Simulation summary

Q: What does DFT-PBEsol give for indium on the chromium site in Mo3CrN4 [#164] (1/4 substitution) (remark: doubtful: it includes the strain energy of another functional's geometry)?
A: The substitution energy E_sub is 4.37 eV.

Q: What does PET-OMat-S (machine-learned potential) give for Zn2SeS [Pmn21]?
A: The cell volume per atom is 21.9 Å³ per atom.

Q: What does HSE06@PBE give for the Ga2Al3NP4 (010) surface [#8] (7.4 Å thick film)?
A: The ionization potential (IP) is 6.05 eV.

Task: estimate the BLYP result for F substituting for O in rutile GeO2 [P42/mnm] (1 in 16) (remark: doubtful: it includes the strain energy of another functional's geometry).
Answer: substitution energy E_sub 0.17 eV

Task: estimate the DFT-PBEsol result for bromine on the phosphorus site in Nb2CP [#194] (1/8 substitution).
Answer: substitution energy E_sub 2.12 eV

Q: What does PBE+D3(BJ) give for the Ga2NAs (11-20) surface [#156] (5.4 Å thick film) (remark: doubtful: it includes the strain energy of another functional's geometry)?
A: The surface energy per unit area is 0.69 J/m2.

Task: estimate the DFT-PBE result for the In2Bi (11-20) surface [#194] (11.0 Å thick film).
Answer: average distance from each atom to its closest neighbor 3.235 Å, slab thickness between the outermost nuclei 8.398 Å and smallest interatomic separation 3.119 Å

Task: estimate the PBEsol0 result for a neutral Se-on-Te antisite in Mo2S2SeTe [P3m1] (24-atom cell).
Answer: theoretical max. energy gap near EF 1.528 eV and theoretical highest occupied to lowest unoccupied eigenvalue gap 1.528 eV

Q: What does DFT-PBEsol give for In2Si2O7 [C2/m] (remark: doubtful: it includes the strain energy of another functional's geometry)?
A: The ΔEf is -2.26 eV/atom.

Task: estimate the DFT-PBEsol result for neutral antisite antimony on the indium sublattice in a sheet of InSbSe3 (20-site supercell).
Answer: height difference Δz between the highest and lowest atoms 6.830 Å, average outward breathing displacement of the defect's nearest neighbours 0.054 Å and largest atomic shift in the host crystal 0.103 Å

Task: estimate the HSE06@PBE result for Ga3AlN4 [#6].
Answer: theoretical max. energy gap near EF 3.734 eV and theoretical highest occupied to lowest unoccupied eigenvalue gap 3.734 eV
Experimentally, Al0.25Ga0.75N (alloy) has an optical gap of 4.2 eV (film, nanostructure, 10 K, approximate absorption edge, waveguide layer in GaN quantum dot heterostructure, photoluminescence excitation).

Task: estimate the rVV10 result for hafnium on the protactinium site in protactinium pentachloride (PaCl5) [#15] (16.7% Hf-doped).
Answer: total magnetic moment per cell 1 μ_B and largest single-site spin moment (m_max) 0.373 μ_B

Q: What does DFT-PBEsol give for the hcp silver (0001) surface [#194] (19.1 Å thick film) (remark: doubtful: it includes the strain energy of another functional's geometry)?
A: The surface energy per unit area is 1.00 J/m2.
When Ag (Fm-3m) is measured, the mean surface energy is 1.13 J/m² (solid-vapor interface).

Task: estimate the PET-OMat-S (machine-learned potential) result for a two-dimensional structure of Hf2TaNbSe8.
Answer: ΔEf -1.05 eV/atom

Task: estimate the DFT-PBE result for the 1T-nickel ditelluride (10-10) surface (13.3 Å thick film).
Answer: surface energy per unit area 0.44 J/m2

Task: estimate the DFT-PBE result for the alpha-gallium oxide (10-11) surface [#167] (8.4 Å thick film).
Answer: E_vac − E_CBM 5.56 eV
In the lab, Ga2O3 (C2/m) shows an electron affinity of 4 eV.

Task: estimate the DFT (LDA) result for a two-dimensional structure of MoAsI [#160] (thickness 1 layer) (remark: doubtful: it includes the strain energy of another functional's geometry).
Answer: ΔEf 0.09 eV/atom

Task: estimate the DFT-PBE result for the Co3Si (0001) surface [#194] (5.9 Å thick film).
Answer: density of states within about 0.2 eV of the Fermi energy 1.780 states/eV per atom

Q: What does DFT-PBE give for InAl2N3 [#146]?
A: The cell volume per atom is 12.3 Å³ per atom.

Q: What does HSE06@PBE give for the (110) surface of Ga2Al2PN3 [Fmm2] (9.5 Å film)?
A: The theoretical lowest direct bandgap is 1.793 eV.

Q: What does DFT-PBEsol give for the Mg4CdS5 (100) surface [#119] (6.0 Å thick film)?
A: The E_vac − E_CBM is 3.40 eV.

Task: estimate the optB86b-vdW result for Al2NP [#21] (biaxially strained by +0.8% in the ordered crystal's own (110) plane) (remark: doubtful).
Answer: density of states within about 0.4 eV of the Fermi energy 0.074 states/eV per atom

Q: What does DFT-PBE give for a sheet of hexagonal GaTe [P63/mmc] (1 layer)?
A: The ionization potential (IP) is 5.15 eV.
Measurements on GaTe (C2/m) find an ionisation energy of 4.95 eV.

Task: estimate the MACE-MPA-0 (machine-learned potential) result for a neutral tin vacancy in SnSiC2 [#115] (vs. pure elements, 32 atoms/cell).
Answer: defect formation energy 2.37 eV

Q: What does DFT-PBE give for the MgYTl (10-10) surface [#189] (19.6 Å thick film)?
A: The average distance from each atom to its closest neighbor is 3.030 Å, the slab thickness between the outermost nuclei is 18.32 Å and the smallest interatomic separation is 2.923 Å.

Q: What does DFT-PBEsol give for the (110) surface of AgGaTe2 [I-42d] (8.9 Å film)?
A: The surface energy per unit area is 0.31 J/m2.

Q: What does DFT-PBEsol give for a neutral H interstitial in NaReO4 [C2/c] (24-atom cell, from the pure elements) (remark: doubtful: it relaxed to a cell whose proportions differ from the given one's by over 8%)?
A: The defect formation energy is 0.76 eV.

Q: What does WC give for the (111) surface of L12 ScAl3 [Pm-3m] (9.4 Å film) (remark: doubtful: it includes the strain energy of another functional's geometry)?
A: The surface energy per unit area is 1.38 J/m2.

Task: estimate the DFT-PBE result for the Ag2GaAlO4 (11-20) surface [#164] (6.0 Å thick film).
Answer: ionization potential (IP) 5.66 eV

Task: estimate the DFT-PBEsol result for Cu2GaBSe4 [#82] (remark: without LO-TO splitting).
Answer: highest-frequency Γ mode without LO–TO splitting 542 1/cm

Task: estimate the PBE+D3 result for LiGaSeS [#8].
Answer: cell volume per atom 21.4 Å³ per atom

Q: What does r2SCAN+D4 give for a neutral oxygen vacancy (4-fold site) in a sheet of HAlO2 (32-site supercell) (remark: doubtful)?
A: The ionization potential (IP) is 3.32 eV.